When the complex formed by a gallium-on-tin substitution and a fluorine-on-oxygen substitution ($\mathrm{Ga_{Sn}}$–$\mathrm{F_{O}}$) in tetragonal rutile tin dioxide (in its lowest form at each charge) is calculated with DD-r²SCAN (remark: the supercell may bias an open shell's anisotropy; not checked against measurements), the formation energy shift per percent of tensile biaxial (001) strain, q = +1, at E$_F$ = E$_V$ is 43 meV/% and the slope of defect formation energy vs. tensile strain, uniaxial stress along [100], charge +1, Fermi level at the valence band edge is 8 meV/%.
We ran HSE06 on Ta on Hf's site next to interstitial O in HfZrO4 (Pc) (an ordered alloy, in its lowest form at each charge) (remark: the supercell may bias an open shell's anisotropy; not checked against measurements) and found that its formation energy shift per percent of tensile biaxial (001) strain, q = -2, at E$_F$ = E$_V$ is 25 meV/% and its slope of defect formation energy vs. tensile strain, uniaxial stress along [100], charge -2, Fermi level at the valence band edge is 24 meV/%.
We ran r2SCAN on Au on Ge's site in rutile GeO2 (P42/mnm) (in its lowest form at each charge) (remark: the supercell may bias an open shell's anisotropy; not checked against measurements) and found that its formation energy shift per percent of tensile biaxial (001) strain, q = -1, at E$_F$ = E$_V$ is -187 meV/% and its slope of defect formation energy vs. tensile strain, uniaxial stress along [100], charge -1, Fermi level at the valence band edge is -50 meV/%.
We ran DD-r²SCAN on the complex formed by a nitrogen-on-oxygen substitution and a nitrogen-on-oxygen substitution ($\mathrm{N_{O}}$–$\mathrm{N_{O}}$) in cubic scandia (in its lowest form at each charge) (remark: the supercell may bias an open shell's anisotropy; not checked against measurements) and found that its minimum dE_f/dε over defect orientations for biaxial tensile strain in the (001) plane, q = +3, E$_F$ at the VBM is -206 meV/%, its biaxial strain coefficient of the defect formation energy ((001) plane, tensile positive), highest value over all orientations, charge state +3, Fermi energy at the valence-band edge is -75 meV/%, its strain derivative of the defect formation energy for uniaxial stress along [110] (tensile strain positive), charge state +3, E$_F$ at the VBM, minimum over defect orientations is -85 meV/% and its formation energy change per unit tensile strain under [110] uniaxial stress, highest value over orientations, q = +3, E$_F$ at the valence band maximum is 15 meV/%.
When a vanadium-on-zirconium substitution in monoclinic zirconium dioxide (in its lowest form at each charge) is calculated with HSE06 (remark: the supercell may bias an open shell's anisotropy; not checked against measurements), the formation energy shift per percent of tensile biaxial (001) strain, q = -1, at E$_F$ = E$_V$ is 24 meV/% and the slope of defect formation energy vs. tensile strain, uniaxial stress along [100], charge -1, Fermi level at the valence band edge is -21 meV/%.
When the complex formed by an oxygen self-interstitial and a germanium-on-silicon substitution ($\mathrm{O_{i}}$–$\mathrm{Ge_{Si}}$) in low quartz (silica) (in its lowest form at each charge) is calculated with DD-r²SCAN (remark: the supercell may bias an open shell's anisotropy; not checked against measurements), the formation energy shift per percent of tensile biaxial (001) strain, q = -1, at E$_F$ = E$_V$ is -55 meV/%, the strain derivative of the defect formation energy for uniaxial stress along [100] (tensile strain positive), charge state -1, E$_F$ at the VBM, minimum over defect orientations is -35 meV/% and the formation energy change per unit tensile strain under [100] uniaxial stress, highest value over orientations, q = -1, E$_F$ at the valence band maximum is -8 meV/%.
We ran DD-r²SCAN on Mg on Si's site next to Ti on Si's site in beta-Si3N4 (P63/m) (in its lowest form at each charge) (remark: the supercell may bias an open shell's anisotropy; not checked against measurements) and found that its formation energy shift per percent of tensile biaxial (001) strain, q = -1, at E$_F$ = E$_V$ is -371 meV/%, its strain derivative of the defect formation energy for uniaxial stress along [100] (tensile strain positive), charge state -1, E$_F$ at the VBM, minimum over defect orientations is -130 meV/% and its formation energy change per unit tensile strain under [100] uniaxial stress, highest value over orientations, q = -1, E$_F$ at the valence band maximum is -88 meV/%.
When a scandium-on-aluminum substitution ($\mathrm{Sc_{Al}}$) in rhombohedral LAO (R$\bar{3}$c, rhombohedral) (in its lowest form at each charge) is calculated with DD-r²SCAN (remark: rough, as the host's stress is far from linear; the supercell may bias an open shell's anisotropy; not checked against measurements), the formation energy shift per percent of tensile biaxial (001) strain, q = +1, at E$_F$ = E$_V$ is -333 meV/%, the strain derivative of the defect formation energy for uniaxial stress along [100] (tensile strain positive), charge state +1, E$_F$ at the VBM, minimum over defect orientations is -91 meV/% and the formation energy change per unit tensile strain under [100] uniaxial stress, highest value over orientations, q = +1, E$_F$ at the valence band maximum is -62 meV/%.
We ran DD-r²SCAN on the complex formed by an yttrium-on-zirconium substitution and a fluorine-on-oxygen substitution ($\mathrm{Y_{Zr}}$–$\mathrm{F_{O}}$) in zirconium silicate (ZrSiO$_4$) (I4$_1$/amd, tetragonal) (in its lowest form at each charge) (remark: the supercell may bias an open shell's anisotropy; not checked against measurements) and found that its formation energy shift per percent of tensile biaxial (001) strain, q = +1, at E$_F$ = E$_V$ is -195 meV/%, its strain derivative of the defect formation energy for uniaxial stress along [100] (tensile strain positive), charge state +1, E$_F$ at the VBM, minimum over defect orientations is -102 meV/% and its formation energy change per unit tensile strain under [100] uniaxial stress, highest value over orientations, q = +1, E$_F$ at the valence band maximum is -84 meV/%.
When Ta on Hf's site next to Y on Hf's site in monoclinic HfO2 (P21/c) (in its lowest form at each charge) is calculated with HSE06 (remark: the supercell may bias an open shell's anisotropy; not checked against measurements), the formation energy shift per percent of tensile biaxial (001) strain, q = -1, at E$_F$ = E$_V$ is -118 meV/% and the slope of defect formation energy vs. tensile strain, uniaxial stress along [100], charge -1, Fermi level at the valence band edge is -72 meV/%.
We ran HSE06 on the complex formed by a carbon-on-oxygen substitution and a carbon-on-oxygen substitution ($\mathrm{C_{O}}$–$\mathrm{C_{O}}$) in α-aluminum oxide (in its lowest form at each charge) (remark: the supercell may bias an open shell's anisotropy; not checked against measurements) and found that its formation energy shift per percent of tensile biaxial (001) strain, q = +1, at E$_F$ = E$_V$ is -184 meV/%, its strain derivative of the defect formation energy for uniaxial stress along [100] (tensile strain positive), charge state +1, E$_F$ at the VBM, minimum over defect orientations is -75 meV/% and its formation energy change per unit tensile strain under [100] uniaxial stress, highest value over orientations, q = +1, E$_F$ at the valence band maximum is -54 meV/%.
When Zn on Cu's site next to interstitial H in Cu2O (Pn-3m) (in its lowest form at each charge) is calculated with HSE06 (remark: the supercell may bias an open shell's anisotropy; not checked against measurements), the minimum dE_f/dε over defect orientations for biaxial tensile strain in the (001) plane, q = +1, E$_F$ at the VBM is -29 meV/%, the biaxial strain coefficient of the defect formation energy ((001) plane, tensile positive), highest value over all orientations, charge state +1, Fermi energy at the valence-band edge is 23 meV/%, the strain derivative of the defect formation energy for uniaxial stress along [110] (tensile strain positive), charge state +1, E$_F$ at the VBM, minimum over defect orientations is -13 meV/% and the formation energy change per unit tensile strain under [110] uniaxial stress, highest value over orientations, q = +1, E$_F$ at the valence band maximum is 17 meV/%.
We ran HSE06 on a zinc divacancy ($\mathrm{V_{Zn}}$–$\mathrm{V_{Zn}}$) in zinc telluride (ZnTe) (in its lowest form at each charge) (remark: the pair may not be bound; not checked against measurements) and found that its minimum dE_f/dε over defect orientations for biaxial tensile strain in the (001) plane, q = -4, E$_F$ at the VBM is 65 meV/%, its biaxial strain coefficient of the defect formation energy ((001) plane, tensile positive), highest value over all orientations, charge state -4, Fermi energy at the valence-band edge is 80 meV/%, its strain derivative of the defect formation energy for uniaxial stress along [110] (tensile strain positive), charge state -4, E$_F$ at the VBM, minimum over defect orientations is 32 meV/% and its formation energy change per unit tensile strain under [110] uniaxial stress, highest value over orientations, q = -4, E$_F$ at the valence band maximum is 44 meV/%.
We ran r2SCAN on the complex formed by a silicon-on-gallium substitution and an iron-on-gallium substitution ($\mathrm{Si_{Ga}}$–$\mathrm{Fe_{Ga}}$) in monoclinic gallium(III) oxide (in its lowest form at each charge) (remark: the supercell may bias an open shell's anisotropy; not checked against measurements) and found that its biaxial strain coefficient of the formation energy, (001) plane, tensile strain positive, charge state q = 0 is -33 meV/% and its dE_f/dε (uniaxial stress ∥ [100], tensile ε > 0, q = 0) is -10 meV/%.